Simulation summary

When B31 MnP is calculated with DFT (r2SCAN), the shear modulus is 116 GPa and the Young's modulus is 256 GPa.

When Sc2GeN [P63/mmc] is calculated with DFT (r2SCAN), the shear modulus is 88 GPa and the Young's modulus is 216 GPa.

When TlPd2P2 [I4/mmm] is calculated with DFT (r2SCAN), the shear modulus is 18 GPa and the Young's modulus is 48 GPa.

When Ba3AsCl3 [Pm-3m] is calculated with r2SCAN+rVV10, the shear modulus is 18 GPa and the Young's modulus is 45 GPa.